Simulation summary

Formula & Symmetry & Method & Remark & Result \\
\hline
AgAl$_7$ & P$\bar{1}$ & r²SCAN & - & interband ε2 (0.5 eV) 221; interband ε2 (0.75 eV) 117; interband ε2 (1 eV) 62; interband ε2 (1.25 eV) 40; interband ε2 (1.5 eV) 32; interband ε2 (2 eV) 31 \\
SrMgGa$_2$Al$_2$ & P$\bar{3}$m1 & r²SCAN & - & states at the Fermi level per eV per atom of its element (Sr 4d) 0.57; states at the Fermi level per eV per atom of its element (Ga 4s) 0.067; states at the Fermi level per eV per atom of its element (Ga 4p) 0.50; states at the Fermi level per eV per atom of its element (Al 3p) 0.27 \\
C$_{14}$H$_{12}$Br$_2$N$_8$O$_4$Pd & P$\bar{1}$ & r²SCAN + SOC & - & valence spin splitting 0.00 meV; valence spin splitting coefficient α 0.00 eV Å; conduction spin splitting 0.00 meV; conduction spin splitting coefficient α 0.00 eV Å \\
PrZnSbO & P4/nmm & HSE & 4f levels left out & computed band gap 0.75 eV \\